[HSE06] La4As2TeS [Imma], (110) surface, 9.2 Å film (remark: doubtful): near-Fermi-level density of states (DOS, window half-width ≈ 0.2 eV) = 0.272 states/eV per atom